Simulation summary

Task: estimate the DFT (PBE) result for a neutral O interstitial in hcp Ni [P63/mmc] (36-atom cell, from the pure elements) (remark: doubtful).
Answer: formation energy 0.42 eV

Task: estimate the DFT (r2SCAN) result for a neutral Sb vacancy (V(Sb)) (site 7 of 7) in Zr4GeSb7 [Pm, #6] (24-atom cell, from the pure elements).
Answer: formation energy 1.09 eV

Q: What does DFT (PBE) give for neutral antisite Al on the Ga sublattice (Al(Ga)) (site 4 of 5) in Ga5AlN4P2 [P3m1, #156] (36-atom cell, from the pure elements)?
A: The formation energy is -1.64 eV.

Task: estimate the DFT (PBEsol) result for neutral antisite Pt on the Al sublattice (Pt(Al)) (6-fold site) in Pt2Al3 [P-3m1, #164] (under -0.8% of biaxial strain in the (0001) plane, 45-atom cell, Al-rich) (remark: doubtful).
Answer: formation energy 4.50 eV

Task: estimate the DFT (PBE) result for a neutral O interstitial (O(i)) in alpha-gallium oxide [R-3c, #167] (40-atom cell, Ga-rich).
Answer: formation energy 5.95 eV

Task: estimate the DFT (PBEsol) result for neutral antisite Ge on the Sn sublattice (Ge(Sn)) (site 1 of 4) in Sn4Ge7Si [P3m1, #156] (36-atom cell, from the pure elements).
Answer: formation energy -0.08 eV

Task: estimate the SevenNet-l3i5 (machine-learned potential) result for a neutral O vacancy (V(O)) in MgO (magnesium oxide) [R-3m, #166] (under -2.4% of biaxial strain in the (111) plane, 32-atom cell, Mg-rich).
Answer: formation energy 1.76 eV

Q: What does MS2 give for neutral antisite C on the Si sublattice (C(Si)) (site 1 of 3) in Si6GeC5 [P31m, #157] (36-atom cell, from the pure elements) (remark: doubtful: it includes the strain energy of another functional's geometry)?
A: The formation energy is 4.20 eV.

Task: estimate the DFT (PBEsol) result for neutral antisite Nb on the Ti sublattice (Nb(Ti)) (site 2 of 3) in Ti3NbB4 [Pm, #6] (under -2.4% of biaxial strain in the (010) plane (on the ordered crystal's own axes), 32-atom cell, from the pure elements) (remark: doubtful: it includes the strain energy of another functional's geometry).
Answer: formation energy 0.03 eV

Task: estimate the DFT (r2SCAN) result for a neutral Si interstitial in Si4Ge3Sn [Pm] (under +0.75% of biaxial strain in the (100) plane (on the ordered crystal's own axes), 32-atom cell, from the pure elements) (remark: doubtful: it includes the strain energy of another functional's geometry).
Answer: formation energy 3.54 eV

Q: What does PET-OMat-S (machine-learned potential) give for a neutral P vacancy (V(P)) in NiPS3 (nickel phosphorus trisulfide) [C2/m, #12] (30-atom cell, from the pure elements) (remark: doubtful: it includes the strain energy of another functional's geometry)?
A: The formation energy is 0.55 eV.

Task: estimate the DFT (PBEsol) result for a neutral Zr vacancy (V(Zr)) in ZrMo2 [I41/amd, #141] (under -0.8% of biaxial strain in the (001) plane, 24-atom cell, Mo-rich).
Answer: formation energy 5.21 eV

Task: estimate the BLYP result for a neutral Ca vacancy (V(Ca)) in CaCl2 (calcium chloride) [Fm-3m, #225] (24-atom cell, Cl-rich) (remark: doubtful: it includes the strain energy of another functional's geometry).
Answer: formation energy 1.81 eV

Q: What does MACE-MPA-0 (machine-learned potential) give for a neutral Mo vacancy (V(Mo)) in WMoN2 [Pmm2, #25] (32-atom cell, from the pure elements)?
A: The formation energy is 0.06 eV.

Task: estimate the PET-OMat-S (machine-learned potential) result for a neutral Zr vacancy (Vac(Zr)) (site 1 of 3) in Hf2Zr3VN6 [C2, #5] (36-atom cell, from the pure elements).
Answer: formation energy 2.49 eV

Q: What does PET-OMAD-S (machine-learned potential) give for a neutral Mo vacancy (V(Mo)) in TiMoC [P3m1, #156] (27-atom cell, from the pure elements)?
A: The formation energy is 4.30 eV.

Q: What does DFT (PBE) give for a neutral Sn-on-Si antisite in SnSiC2 [P-4m2] (32-atom cell, from the pure elements)?
A: The formation energy is 1.89 eV.

Task: estimate the DFT (r2SCAN) result for a neutral Ge vacancy (V(Ge)) (next to 1 C) in Ge2SiC [P3m1, #156] (32-atom cell, from the pure elements).
Answer: formation energy 0.24 eV

Q: What does SevenNet-l3i5 (machine-learned potential) give for neutral antisite Pt on the Sn sublattice (Pt(Sn)) in SnPtTe4 [P2/m, #10] (24-atom cell, from the pure elements) (remark: doubtful: it includes the strain energy of another functional's geometry)?
A: The formation energy is -0.99 eV.

Q: What does DFT (PBE) give for a neutral O vacancy (V(O)) (next to 1 Ga) in InGaCuO4 [R3m, #160] (28-atom cell, from the pure elements)?
A: The formation energy is 3.03 eV.

Task: estimate the TPSS result for a neutral Li interstitial defect (Li(i)) in HfTiO4 (hafnium titanate) [P-421m, #113] (24-atom cell, from the pure elements) (remark: doubtful: it includes the strain energy of another functional's geometry).
Answer: formation energy -1.18 eV

Q: What does PBE+D3(BJ) give for a neutral Te vacancy (V(Te)) in Cs3TeF [Pm-3m, #221] (35-atom cell, from the pure elements)?
A: The formation energy is 4.02 eV.

Q: What does rev-vdW-DF2 give for a neutral W vacancy (V(W)) in NbWSe4 [P-6m2, #187] (24-atom cell, from the pure elements) (remark: doubtful: it includes the strain energy of another functional's geometry)?
A: The formation energy is 4.36 eV.

Q: What does DFT (PBE) give for a neutral Li interstitial defect (Li(i)) in willemite-II silicon nitride (28-atom cell, from the pure elements) (remark: doubtful: it includes the strain energy of another functional's geometry)?
A: The formation energy is 4.63 eV.

Task: estimate the revPBE+D3(BJ) result for a neutral Mg interstitial (Mg(i)) in MgSi2 [R-3m, #166] (48-atom cell, Mg-rich) (remark: doubtful: it includes the strain energy of another functional's geometry).
Answer: formation energy 1.63 eV

Q: What does AM05 give for a neutral O interstitial defect (O(i)) in MoP (molybdenum phosphide) [P3m1, #156] (under +1.2% of biaxial strain in the (0001) plane, 36-atom cell, P-rich) (remark: doubtful: it includes the strain energy of another functional's geometry)?
A: The formation energy is -0.11 eV.

Q: What does DFT (PBE) give for neutral antisite N on the Ge sublattice (N(Ge)) in SnGeSiN4 [P21/m, #11] (28-atom cell, from the pure elements)?
A: The formation energy is 6.90 eV.

Task: estimate the DFT (PBEsol) result for neutral antisite Mg on the Pt sublattice (Mg(Pt)) (next to 2 Li, 2 Mg and 8 Pt) in LiMgPt4 [P-6, #174] (36-atom cell, from the pure elements).
Answer: formation energy -0.55 eV

Task: estimate the DFT (PBE) result for a neutral Li vacancy (V(Li)) (next to 1 Br and 5 Cl) in Li4Cl3Br [Cmmm, #65] (32-atom cell, from the pure elements).
Answer: formation energy 4.31 eV

Q: What does PBE+D3(BJ) give for a neutral Sn vacancy (V(Sn)) (site 1 of 2) in a sheet of Sn3PbO4 (32-atom cell, from the pure elements) (remark: doubtful: it includes the strain energy of another functional's geometry)?
A: The formation energy is 3.36 eV.

Q: What does DFT (PBE) give for neutral antisite In on the Al sublattice (In(Al)) (site 1 of 2) in Al3In [I4/mmm, #139] (36-atom cell, In-rich)?
A: The formation energy is 0.39 eV.

Q: What does PET-OMat-S+D3(BJ) (machine-learned potential) give for a neutral In vacancy (V(In)) (next to 2 Ag and 2 As) in Ag2In2AsBr [Pmn21, #31] (24-atom cell, from the pure elements)?
A: The formation energy is 0.64 eV.